Computed values

| Crystal | System | Functional | Remark | a_iso(²⁷Al) [MHz] | Axial part b of the aluminum-27 hyperfine interaction (A∥ = A_iso + 2b) [MHz] |
|---|---|---|---|---|---|
| theta-Al2O3 | Mg substitutional on Al next to a Si substitutional on Al, charge +1, spin 1/2, on the Al site with 4 O at a mean 1.77 Å and the Al site with 6 O at a mean 1.93 Å, about C1 symmetry, nucleus: Al with 6 O at 1.87 to 1.96 Å, 1.96 Å from the atom with the most spin | DFT-HSE06 | HSE06, which gave the structure, may spread the hole too far; the isotropic part lacks core polarization | -15.6 | 1.06 |
| w-AlN | Ca substitutional on Al next to a vacant N site, charge +1, spin 1/2, about Cs symmetry, nucleus: Al with 3 N at 1.82 to 1.84 Å, 3.75 Å from the atom with the most spin | r2SCAN on HSE06 geometries | the isotropic part lacks core polarization | -4.68 | 2.15 |